First-principles data

[r2SCAN molecular dynamics] α-Al₂O₃(0001), clean to start with, with oxygen replaced by 2 chlorine atoms at 2.9 per nm², recoil ejection of AlCl from the surface, kick along the outward normal to the group fragment of 1 Al and 1 Cl as a whole, which has 2 Al-O and 2 Al-Cl bonds to the surface and whose Al lies 1.64 Å below the highest atom, 1.37 nm² cell at 0 K, one trajectory after a recoil of 9.496 eV, the departing fragment being the kicked atoms with any ligands that hung on them, less any that have broken away (remark: may be off, as the trajectory didn't conserve energy well): maximum force holding the departing fragment back = 4.69 eV/Å, fragment rise at F_max = 0.67 Å
[r2SCAN molecular dynamics] aluminum (111) (clean starting surface, added chlorine coverage 4.8 nm⁻²), recoil ejection of AlCl from the surface, kick along the outward normal to the group fragment of 1 Al and 1 Cl as a whole, which has 3 Al-Cl bonds to the surface and whose Al lies 2.08 Å below the highest atom, 0.83 nm² cell at 0 K, one trajectory after a recoil of 6.75 eV, the departing fragment being the kicked atoms with any ligands that hung on them, less any that have broken away: maximum force holding the departing fragment back = 5.17 eV/Å, fragment rise at F_max = 1.68 Å
[r2SCAN molecular dynamics] NH₂/NH-terminated a-Si₃N₄, reconstructed, then dosed with HCl at 6.9 nm⁻², recoil ejection of SiCl2 from the surface, E_recoil = 28.07 eV applied to SiCl₂ as a whole along the outward surface normal, 2 Si-N surface bonds, Si 4.09 Å below the topmost atom, 1.16 nm² cell, 0 K, single trajectory, desorbing fragment = kicked atoms and any ligands dragged along, minus those lost (remark: a learned potential made the glass): maximum force holding the departing fragment back = 7.37 eV/Å, fragment rise at F_max = 0.95 Å
[r2SCAN molecular dynamics] (1̄11) surface of monoclinic ZrO₂, originally clean, then Br-substituted (O replaced by 2 Br, 6.8 per nm²), recoil ejection of ZrBr3 from the surface, E_recoil = 2.348 eV applied to ZrBr₃ as a whole along the outward surface normal, 3 Zr-Br surface bonds, Zr 2.12 Å below the topmost atom, 1.33 nm² cell, 0 K, single trajectory, desorbing fragment = kicked atoms and any ligands dragged along, minus those lost (remark: may be off, as the trajectory didn't conserve energy well): maximum force holding the departing fragment back = 0.96 eV/Å, fragment rise at F_max = 0.70 Å
[r2SCAN molecular dynamics] (2×1)-reconstructed Si₀.₅Ge₀.₅(100) surface with one H bonded to each dimer atom and 4.9 HF per nm² added afterward, recoil ejection of SiF3 from the surface, kick along the outward normal to the group SiF3 as a whole, which has 1 Si-Ge bond to the surface and whose Si lies 1.44 Å below the highest atom, 1.22 nm² cell at 0 K, one trajectory after a recoil of 4.797 eV, the departing fragment being the kicked atoms with any ligands that hung on them, less any that have broken away (remark: may be off, as the trajectory didn't conserve energy well): maximum force holding the departing fragment back = 1.87 eV/Å, fragment rise at F_max = 2.66 Å
[r2SCAN molecular dynamics] reconstructed OH-terminated amorphous SiO₂ after addition of HCl at 1.4 per nm², recoil ejection of SiCl(OH) from the surface, E_recoil = 17.84 eV applied to SiCl(OH) as a whole along the outward surface normal, 2 Si-O surface bonds, Si 2.65 Å below the topmost atom, 1.45 nm² cell, 0 K, single trajectory, desorbing fragment = kicked atoms and any ligands dragged along, minus those lost (remark: may be off, as the trajectory didn't conserve energy well; a learned potential made the glass): maximum force holding the departing fragment back = 9.31 eV/Å, fragment rise at F_max = 1.00 Å
[r2SCAN molecular dynamics] bare p(2×2) buckled-dimer (100) surface of silicon modified by adding 10.2 chlorine atoms per square nanometer, recoil ejection of Si from the surface, kick along the outward normal to the Si atom and not to its ligands, which has 1 Si-Si and 3 Si-Cl bonds to the surface or its ligands and lies 1.03 Å below the highest atom, 1.18 nm² cell at 0 K, one trajectory after a recoil of 4.316 eV, the departing fragment being the kicked atoms with any ligands that hung on them, less any that have broken away: maximum force holding the departing fragment back = 1.13 eV/Å, fragment rise at F_max = 0.09 Å